Computed values

HSE06 run on S-substitutional Si in freestanding ML 1T-PtS₂ (remark: the same atoms are lower as another defect; such sites, shapes and spins missed their lab check) finished: N_↑ − N_↓ (q = +1) = 1 Bohr magnetons, minimum Si–Pt distance for defect charge +1 = 2.23 Å, Bader net charge on silicon in charge state +1 = 1.89 e, N_↑ − N_↓ (q = 0) = 0.0 Bohr magnetons, minimum Si–Pt distance for defect charge 0 = 2.26 Å, Bader net charge on silicon in charge state 0 = 1.95 e
r2SCAN on HSE06 geometries run on rutile tin(IV) oxide (P4₂/mnm), complex of Nb at the Sn position and a Sn monovacancy, charge -2, spin 1/2, about C1 symmetry, nucleus: O with 2 Sn at 2.06 to 2.10 Å, with the most spin (remark: in a test radical the isotropic part was over 25% off the all-electron value) finished: ¹⁷O isotropic hyperfine coupling constant = -99.5 MHz, ¹⁷O anisotropic hfi parameter (A∥ − a)/2 = -125 MHz
HSE06 on r2SCAN geometries run on amorphous In-Ga oxide (In:Ga = 3:1), In atom (bonded to 5 O; to 6 O without the defect; 2.26 Å from the defect) at an O vacancy (charge 0; the missing O was bonded to 3 In; nearest metals In at 1.6 Å, In at 1.8 Å, In at 2.3 Å, Ga at 3.6 Å and In at 3.8 Å) (remark: such values missed their lab check, which had only other elements; a learned potential made the glass) finished: ¹¹⁵In quadrupolar coupling constant C_Q = 210 MHz
binary-encounter-Bethe (BEB) theory on G0W0 levels//ωB97X-D3(BJ) run on gaseous W(CO)4(NCMe), name: (acetonitrile)tetracarbonyltungsten (remark: not checked against measurements) finished: total electron-impact ionization cross section at 50 eV = 22.5 Å², total electron-impact ionization cross section at 70 eV = 24.4 Å², total electron-impact ionization cross section at 100 eV = 24.3 Å², total electron-impact ionization cross section at 200 eV = 20.1 Å², total electron-impact ionization cross section at 500 eV = 12.2 Å², total electron-impact ionization cross section at 1000 eV = 7.49 Å²
r²SCAN run on amorphous indium gallium zinc oxide with an atomic ratio of In:Ga:Zn = 2:3:1, Ga atom (bonded to 4 O at 1.80 to 1.92 Å) (the lower in coupling of 2 such), defect-free, quenched sample 3 (remark: such values missed their lab check; a learned potential made the glass) finished: ⁷¹Ga quadrupolar coupling constant C_Q = 19.0 MHz, EFG asymmetry parameter η = 0.75
HSE06 ΔSCF run on amorphous Al₂O₃ with an amorphous ZrO₂ overlayer, Zr atom (bonded to 6 O at 2.04 to 2.16 Å; 2.4 Å from the defect's centre; 2.8 Å into the amorphous ZrO2 from the interface) at an O vacancy (charge +2; 1.9 Å into the amorphous ZrO2 from the interface) in a stack (remark: atoms' shifts narrowly missed their lab check; one small model of the interface; includes a wider rearrangement of the stack; atoms move off their sites; the defect has rebonded away from its first site) finished: Zr 3d core-electron binding energy shift (ΔCEBE), zeroed at the interior average of the amorphous ZrO₂ film without the defect = 0.59 eV
HSE06 on r2SCAN geometries run on amorphous indium gallium zinc oxide with an atomic ratio of In:Ga:Zn = 3:2:1, O atom (bonded to 1 In, 1 Ga and 2 Zn at 1.91 to 2.14 Å), defect-free, quenched sample 3 (remark: such values missed their lab check; a learned potential made the glass) finished: nuclear quadrupole coupling constant C_Q of ¹⁷O = -1.72 MHz
r2SCAN+rVV10 run on Hf₀.₇₅Zr₀.₂₅O₂ in the tetragonal P42/nmc structure with Al replacing 6.25% of the cations, charge-balanced by vacancies on 1.56% of the O sites, stress-free, one quasi-random Hf23Zr7Al2O63 cell (remark: the tetragonal cell is distorted, and is tetragonal only on average) finished: mean qB(Al) = 2.58 e, mean qB(Hf) = 2.73 e, mean qB(Zr) = 2.69 e, mean qB(O) = -1.38 e
r²SCAN run on amorphous GaZnO_x (Ga/Zn = 1/2), O atom (bonded to 3 Zn; to 4 Zn without the defect; 3.97 Å from the defect) at an O vacancy with one H 3.9 Å away (charge -1; as H on metal; the missing O was bonded to 1 Ga and 3 Zn; the metals nearest to the vacant site are Zn at 1.5 Å, Zn at 1.6 Å, Zn at 1.8 Å, Zn at 2.0 Å and Zn at 3.3 Å) (remark: such values missed their lab check; a learned potential made the glass; metals trap two of the electrons, and in HSE06 such forms are almost never as stable as charge +1) finished: nuclear quadrupole coupling constant C_Q of ¹⁷O = 4.30 MHz, EFG asymmetry parameter η = 0.19
r²SCAN run on manganese at the coincidence-lattice interface between Mo(110) and the N-terminated (0001̄) face of wurtzite-structure AlN, most stable site, one solute atom per 0.84 nm², matched at 6:5 surface cells, rotated by 19.5°, AlN strained by 1.4% and -0.6% (remark: an idealized interface, with no sites tried inside the AlN) finished: shortest Mn–N interatomic distance involving the solute = 2.37 Å, shortest Mn–Mo interatomic distance involving the solute = 2.68 Å, shortest Mn–Al interatomic distance involving the solute = 2.76 Å, Q_Bader(Mn solute) = 0.51 e, m_Hirshfeld of the Mn solute = 3.62 Bohr magnetons, V_Voronoi of the Mn solute = 15.0 Å3
RPBE//rev-vdW-DF2 run on N₂O* → NO* + N* on Rh(111) with 1.3 hfac ligands per nm² preadsorbed, 1.57 nm² cell, hfac: hexafluoroacetylacetonate (remark: the reactant is unbound in this method, so this means little) finished: activation energy from the adsorbed reactant = 0.32 eV
ωB97M-V//ωB97X-D3(BJ) run on gaseous ZrH(iPr)2, name: hydridodiisopropylzirconium (remark: not checked against measurements) finished: AIE (cation rearranges) = 5.20 eV